DFT results

Q: What does r²SCAN ΔSCF on r²SCAN+rVV10 geometries give for a C atom (in C3H6O; bonded to 3 H and C; one of 2 alike) of reacted acetone (turned into C4H9O (with CH3 from the slab, on Si)) on amorphous SiO2 with a surface Si-CH3 density of 4.1 nm⁻² (coverage 0.69 per nm²) (remark: its lab check passed, but had no case like this; one small patch, and a learned potential made the glass; other products may be lower)?
A: The C 1s binding energy (referenced to the vacuum level of the adsorbate-free surface, calibrated to one measured line) is 289.88 eV.